Simulation summary

[ωB97M-V//ωB97X-D3(BJ)] GeHF3⁻(g) → GeF3⁻(g) + H(g) (remark: not checked against measurements): energy change on dissociation at 0 K = 0.41 eV
[r²SCAN with spin–orbit coupling + Boltzmann transport with a constant mean free path] rock salt SnAs in No. 225, DFT-r2SCAN optimised crystal structure (remark: the same calculation in r2SCAN missed its lab check): ordinary RH (295 K, B → 0) = -2.58 ×10⁻¹⁰ m³/C
[r²SCAN+rVV10//rev-vdW-DF2] reaction AlCpCl2* → AlCpCl* + Cl* on Al-terminated Al3Ta(110) (remark: the same calculation in rev-vdW-DF2 missed its lab check; the top lies below the separated reactants or products): transition-state energy relative to the adsorbed reactant = 0.52 eV, TS energy vs. gas-phase reactant = -1.94 eV
[r²SCAN on r²SCAN+rVV10 geometries] pristine CoSi2(111) terminated by a complete Si–Co–Si triple layer, B atom (in BF2; bonded to 2 F, and to Co of the surface) of reacted BF3 (split into BF2 (on Co) and F (on Si)), surface concentration Γ = 0.91 nm⁻² (remark: other products may be lower): Q_Bader of B (ground state) = 1.53 e, q_Bader(B) with the core hole (hole charge included) = 1.01 e, extra electrons in the adsorbate's Bader volumes with the core hole relative to the ground state (overestimate of charge transfer) = 1.15
[r²SCAN+rVV10] freestanding (11-20)-oriented α-Ga2O3 (corundum structure, R-3c) film 4 cation layers thick, orientation given in the axes of a 5.0 × 5.0 × 13.4 Å cell, both faces clean (remark: this method missed its lab check; it may have no barrier to the lower form; only metastable): interlayer relaxation between cation layers 1 and 2 relative to the bulk (numbered from the surface with the higher vacuum level) = -0.5 %, interlayer relaxation between cation layers 2 and 3 relative to the bulk (numbered from the surface with the higher vacuum level) = 0.5 %, interlayer relaxation between cation layers 3 and 4 relative to the bulk (numbered from the surface with the higher vacuum level) = 3.3 %
[rev-vdW-DF2] substitutional Ag at a site 4.3 Å below the Rh(111) surface: Ag height above the topmost atoms of the clean surface = -4.33 Å, shift of Ag from its lattice site = 0.01 Å, nearest Ag–Rh separation = 2.73 Å, Ag Bader charge = 0.02 e, maximum atomic displacement d_max in the host = 0.07 Å
[rev-vdW-DF2] H2Se adsorption complex on clean Co(0001), undissociated, 1.19 molecules/nm² (remark: the same calculation in r2SCAN+rVV10 missed its lab check; at best metastable, as a reacted form is lower in r2SCAN+rVV10): adsorption energy (negative if bound) = -0.82 eV
[r2SCAN] β-Si3N4 in P63/m, interstitial Ir, charge -1 (remark: such values missed their lab check; the frozen core may make Si's shifts 10 to 20% too large): Si 2p XPS binding energy shift from the pristine host (initial-state approximation, one atom 2.3 Å away from the defect center) = -0.59 eV, Si 2p ΔBE (initial state, defective minus perfect crystal, 2-atom average at 2.5 Å from the defect center) = -0.51 eV, Si 2p XPS binding energy shift from the pristine host (initial-state approximation, one atom 2.7 Å away from the defect center) = -0.47 eV, Si 2p ΔBE (initial state, defective minus perfect crystal, 2-atom average at 3.2 Å from the defect center) = -0.23 eV, Si 2p XPS binding energy shift from the pristine host (initial-state approximation, one atom 3.3 Å away from the defect center) = -0.20 eV, Si 2p ΔBE (initial state, defective minus perfect crystal, 2-atom average at 3.8 Å from the defect center) = -0.70 eV
[PBEsol ΔSCF on r²SCAN+rVV10 geometries] α-cristobalite SiO2(101) surface with 4.9 single silanol groups per nm², C atom (in C10H25HfN2O; bonded to 3 H and N; C-N 1.44 Å) of the adsorbed product of the step O-Hf(NEtMe)3* + tBuOH → O-Hf(NEtMe)2(OtBu)* + HNEtMe (earlier: Hf(NEtMe)4 binds at O-H and loses NEtMe as HNEtMe), surface concentration Γ = 0.61 nm⁻² (remark: its lab check passed, but had no case like this; the product may have lower forms): C 1s binding energy (referenced to the vacuum level of the adsorbate-free surface, calibrated to one measured line) = 290.58 eV
[ωB97M-V//ωB97X-D3(BJ)] gas-phase dissociative ionization e⁻ + Zr(NEtMe) → Zr + NEtMe⁺ (rearranged) + 2 e⁻ (remark: not checked against measurements; a ground state's spin is unsure; an atom's spin-orbit lowering may be too small): thermodynamic threshold energy at 0 K = 8.57 eV
[rev-vdW-DF2] the reaction Si2* → 2 Si* on Si-terminated IrSi(011) (axes b < a < c): length of the breaking Si-Si bond at the TS = 2.98 Å, ν‡ (magnitude of the imaginary frequency, fixed slab) = 98 cm-1, net QTAIM charge on the adsorbate in the transition state = 1.31 e, ZPE(TS) − ZPE(reactant state) = -0.02 eV
[scalar-relativistic r²SCAN] isolated system of one neutral titanium atom and one neutral technetium atom, for the lowest-energy unrestricted determinant found: ⟨S²⟩ value at R = 1.2 Å = 0.75, ⟨S²⟩ value at R = 1.3 Å = 0.75, ⟨S²⟩ value at R = 1.4 Å = 0.75, ⟨S²⟩ value at R = 1.5 Å = 0.75, ⟨S²⟩ value at R = 1.6 Å = 0.75, ⟨S²⟩ value at R = 1.8 Å = 0.99
[rev-vdW-DF2] *HCN → *CH + *N on Ru(0001) predosed with fluorine to 7.9 atoms nm⁻², supercell area of 1.02 nm² (remark: the layer rearranges into a higher form than its reference, and a lower one may exist; the barrier may be too low, as DFT didn't follow the whole path): C-N separation at the saddle point for the dissociating bond = 1.87 Å, ν‡ (magnitude of the imaginary frequency, fixed slab) = 315 cm-1, net QTAIM charge on the adsorbate in the transition state = -0.90 e, ZPE(TS) − ZPE(reactant state) = -0.04 eV
[vdW-DF2] Ge2H6 adsorption complex on clean Cu(111), coverage 1.14 per nm², reacted: split into Ge2H5 (on Cu) and H (on Cu), 1 Ge-H bond opened (remark: the same calculation in r2SCAN+rVV10 missed its lab check; other products may be lower): ΔE_ads, reactive, from the gas phase (exothermic < 0) = -0.33 eV
[HSE06] Lu-doped tetragonal (P42/nmc) HfO2 with Lu on 6.25% of cation sites and compensating vacancies on 1.56% of O sites, zero stress, one Hf30Lu2O63 special quasirandom structure (SQS) (remark: not checked against measurements): smallest pseudocubic lattice constant = 5.072 Å, pseudocubic lattice parameter bpc, with apc ≤ bpc ≤ cpc = 5.077 Å, pseudocubic long-axis length = 5.162 Å
[r2SCAN] (100)-oriented 180° domain boundary in polar orthorhombic Hf0.5Zr0.5O2, space group Pca2_1, with the tetragonal pattern kept and the polar layers in register, cations ordered in planes that alternate along c, at -3% biaxial strain across the polar axis (remark: not checked against measurements): domain wall energy density = 293.4 mJ/m², Eb for whole-wall migration by one step, oxygen staying within its cation tetrahedron = 68.3 mJ/m², ΔP across the wall (O staying in its cation tetrahedron) = 124.7 μC cm⁻²
[HSE06 (partly with r²SCAN force constants) + T-matrix and Boltzmann transport] Si-I, substitutional Se atom, charge state +2, free-carrier scattering neglected, defect concentration 1 × 10²⁰ cm⁻³ (remark: the same calculation in r2SCAN missed its lab check on dopants that give free carriers; from a small supercell, whose images affect the defect strongly): lattice thermal conductivity at 300 K with defect scattering from the mass difference only = 104 W m⁻¹ K⁻¹, LTC at 300 K with the defect modelled solely by changes in interatomic force constants = 140 W m⁻¹ K⁻¹
[r2SCAN] polar orthorhombic (Pca21) HfO2 with Sc on 3.12% of the cation sites and Nb on 3.12% of the cation sites, stress-free, one quasi-random Hf30ScNbO64 cell, uniform polarization reversal through the tetragonal structure (remark: not checked against measurements): transition-state energy for polarization switching, relative to the initial polar state = 82.5 meV per formula unit, ΔE between final and initial polarization states, E_final − E_initial, with dopants kept on their original sites = -0.3 meV per formula unit, spontaneous polarization Ps (half the switched charge along c) = 52.2 μC cm⁻²
[r2SCAN] Ge dangling bond (backed by three Ge) with added OH near the interface of Al2O3 on Ge(001), in the germanium layer, 0.5 Å away from interface 2 with Al2O3, bottom (001) face (remark: one site in one model; the site was built around H, so may be tight; a lower structure may be missing; not checked against measurements): passivation reaction energy (negative if exothermic) exchanging atoms with O2 molecules and H2 molecules (Fermi level at mid-gap of Ge) = -2.98 eV, reaction energy for passivation by H2O with release of 1/2 H2 (EF at Ge mid-gap, negative = exothermic) = -0.50 eV
[a collision-limit estimate on PBE0-D3(BJ)] the gas-phase reaction ReI(CO)5 → Re(CO)5 + I (remark: not checked against measurements): upper bound on log10(k∞/s⁻¹) at 200 °C = -10.6, upper bound on log10(k∞/s⁻¹) at 300 °C = -5.8, upper bound on log10(k∞/s⁻¹) at 400 °C = -2.4
[HSE06 ΔSCF on r²SCAN+rVV10 geometries] clean α-Al2O3(0001), Se atom (in HSe; bonded to H, and to Al of the surface) of reacted H2Se (split into HSe (on Al) and H (on O)), surface concentration Γ = 0.73 nm⁻² (remark: not checked against measurements; other products may be lower): Se 3d5/2 CLS relative to Se coordinated to 2 H in an isolated H2Se molecule = -3.04 eV
[PBE0-D3(BJ)] gas-phase reaction La(NEt2)3 + NH3 → La(NH2)(NEt2)2 + HNEt2: absolute wavenumber of the transition state's imaginary normal mode = 1235 cm-1, interatomic distance between nitrogen and hydrogen in the transition state, for the bond that breaks = 1.274 Å, interatomic distance between lanthanum and nitrogen in the transition state, for the bond that breaks = 2.524 Å, TS N-H bond distance (bond being made) = 1.356 Å, TS La-N bond distance (bond being made) = 2.551 Å
[HSE06-D3(BJ)//r²SCAN+rVV10] hydroxylated monoclinic HfO2(-111), with 2.3 terminal OH and 2.3 bridging OH per nm², etch step *Hf + *OH + HF(g) → *Hf-F + H2O(g) (HF turning OH into H2O), 1.31 nm² cell (remark: not checked against measurements): reactant adsorption energy before reaction (negative means binding) = -0.49 eV, energy of reaction between the separated reactants and the separated products = -0.29 eV, ΔE_rxn (separated reactants → separated products, most favourable site found) = -0.52 eV, final-state energy before desorption, relative to the separated reactants = -1.39 eV
[ωB97X-D3(BJ)] gaseous MnMe(CO)4, name: tetracarbonyl(methyl)manganese: shortest centre–ligand Mn–C bond distance = 1.800 Å, longest centre–ligand distance r_max(Mn–C) = 2.038 Å, smallest C–Mn–C bond angle = 85 degrees, θ_max(C–Mn–C) = 169 degrees